Computed values

When SrMg2Al2N4 [Cm] is calculated with HSE06, the average volume per atom is 12.3 Å3/atom. We ran PBE on LuPbCsF6 [C2/m] and found that its average volume per atom is 16.6 Å3/atom. When Ti2Sc2O5Se2 [I4/mmm] is calculated with r²SCAN, the magnetic moment per atom is 0.00 Bohr magnetons per atom. When CoFeFrAs2 [P4/nmm] is calculated with PBE, the average volume per atom is 22.9 Å3/atom. When KNaSn2Bi2 [P63mc] is calculated with r²SCAN, the mass per unit volume is 5.52 g cm⁻³, the decomposition energy (negative if stable) is 19 meV/atom, the cohesive energy (E_coh) is 2.46 eV/atom and the density of states at the Fermi energy is 0.025 per eV per atom. When RbBF4 [Pnma] is calculated with r2SCAN+rVV10, the mass per unit volume is 3.28 g cm⁻³, the decomposition energy (negative if stable) is -304 meV/atom and the cohesive energy (E_coh) is 5.07 eV/atom. When ZnCuRbS2 [I-4m2] is calculated with r²SCAN, the ΔE_f is -0.91 eV/atom. We ran r2SCAN+U on NiKF6 [R-3m] and found that its mass per unit volume is 3.32 g cm⁻³, its decomposition energy (negative if stable) is 63 meV/atom and its density of states at the Fermi energy is 0.62 per eV per atom. We ran the learned potential PET-OMat, at its own relaxed structure and not DFT's on Li4SmTl3 [I212121] and found that its volume after relaxation with a machine-learning potential only is 21.95 Å3/atom, its MLIP formation energy of the MLIP-relaxed structure is -0.237 eV/atom and its ΔE_hull from MLFF-only structural relaxation is 61 meV/atom. We ran r2SCAN+rVV10 on PtBr4 [Fdd2] and found that its magnetic moment per atom is 0.00 Bohr magnetons per atom. When TaKS2 [P6_3/mmc] is calculated with HSE06, the computed smallest direct gap is 1.77 eV. We ran r2SCAN+rVV10 on Pd3Se3SCl2 [Cm] and found that its magnetic moment per atom is 0.00 Bohr magnetons per atom. When GaCa2Li [Fm-3m] is calculated with r²SCAN, the mass per unit volume is 2.49 g cm⁻³, the decomposition energy (negative if stable) is -3 meV/atom, the cohesive energy (E_coh) is 2.45 eV/atom and the density of states at the Fermi energy is 0.55 per eV per atom. We ran r²SCAN on Ir7Gd2 [R-3m] and found that its average volume per atom is 17.6 Å3/atom. We ran r2SCAN+U on Li2NiMnO4 [P1] and found that its maximum atomic magnetic moment μ_max is 2.68 μB, its saturation magnetization is 0.52 T and its FM stabilisation energy against the most favourable competing order is -11.3 meV per magnetic atom. When TiTe [P4/nmm] is calculated with r²SCAN (remark: the magnetic order is undecided), the magnetic moment per atom is 1.00 Bohr magnetons per atom.